First-principles data

Calculations on AsGa$_2$In$_4$P$_3$Sb$_2$ (P1, no. 1) with DFT-r2SCAN yield a mean distance from P to its 4 nearest neighbours of 2.517 Å. Calculations on As$_3$B$_4$P (Cm, no. 8) with DFT-r2SCAN yield a mean distance from P to its 4 nearest neighbours of 1.998 Å and a mean distance from As to its 4 nearest neighbours of 2.060 Å. Calculations on O$_8$P$_2$SrZr (C2/m, no. 12) with DFT-r2SCAN yield a mean distance from P to its 4 nearest neighbours of 1.538 Å. With DFT-r2SCAN, we obtain for Ga$_3$NPSb (Cm, no. 8) a mean distance from P to its 4 nearest neighbours of 2.389 Å and a mean distance from N to its 4 nearest neighbours of 2.105 Å.